Simulation summary

| Formula | Space group | Theory | Lowest optical phonon at the zone centre (negative if imaginary) [cm⁻¹] |
|---|---|---|---|
| orthorhombic ordered Mg0.4Zn0.6Se0.2S0.2Te0.6 | No. 20 | PET-OMAD-S+D3(BJ) (machine-learned potential) | 27.37 |